Formula & Functional & Remark & Work of separation [J/m²] \\
\hline
P6$_{3}$/mmc Co(0001) deposited on P-3m1 La$_{2}$O$_{3}$(0001) & r2SCAN+rVV10 & this method failed a lab check: work of separation & 1.36 \\